DFT results

Calculations on the Ni-Au-Cu compound Ni2AuCu (Cmmm, no. 65) with HSE06 yield a theoretical band gap of 0.0 eV.
Calculations on Ce2O2Se (P-3m1, no. 164) with HSE06 (remark: doubtful) yield a theoretical band gap of 2.2 eV.
Calculations on CaMg3Au4 (P4/mmm) with r²SCAN+D3(BJ)+SOC yield a theoretical band gap of 0.0 eV.
With HSE06, we obtain for RbClF (I4/mmm, no. 139) a theoretical band gap of 4.9 eV.
With r²SCAN+D3(BJ), we obtain for Sn3Si2 (Imm2) (-0.5% uniaxial strain along [010]) a theoretical band gap of 0.0 eV.
Measurements on unstrained Sn2S3 (Pnma) find a band gap of 1.1 eV. Calculations on ottemannite (Sn2S3) (Pnma, no. 62) (uniaxial strain ε = +0.5% along [010]) with PBEsol0 yield a theoretical band gap of 1.9 eV.
With mBEEF, we obtain for Ti4PtPd (P4/mmm) a theoretical band gap of 0.0 eV.
Calculations on LaAu2ZnGe (lanthanum gold zinc germanide) (I-4m2, no. 119) with HSE06 yield a theoretical band gap of 0.0 eV.
Experiment gives In0.25Ga0.75Sb (alloy, F-43m) a band gap of 0.5 eV (polycrystal, 300 K, electrical and optical). With HSEsol+SOC, we obtain for ordered In0.25Ga0.75Sb (Pmm2, no. 25) a theoretical band gap of 0.2 eV.
With HSE12s, we obtain for ScTiN (P-6m2) (on the lattice of ScZrN) a theoretical band gap of 0.0 eV.
Calculations on the La-Pt-Cu compound La2PtCu (Amm2, no. 38) ((100)-plane biaxial strain: -3.6%, cell clamped out of plane) with GGA-PBEsol yield a theoretical band gap of 0.0 eV.
With PBE0+SOC, we obtain for Ga7P5As2 (R3m, no. 160) a theoretical band gap of 2.5 eV.
With LDA, we obtain for Li2CN2 (R-3m, no. 166) a theoretical band gap of 3.7 eV.
Calculations on B19 WIr (-2.25% biaxial strain parallel to (010)) with LDA yield a theoretical band gap of 0.0 eV.
Calculations on the Nb-Cu compound NbCu2 (I4/mmm, no. 139) (in the unit cell of NbNi2) with GGA-PBEsol yield a theoretical band gap of 0.0 eV.
Measurements on unstrained CuSbS2 (Pnma) find a band gap of 1.5 eV (approximate). Calculations on chalcostibite CuSbS2 (-1.6% biaxial strain parallel to (001)) with TASK yield a theoretical band gap of 1.5 eV.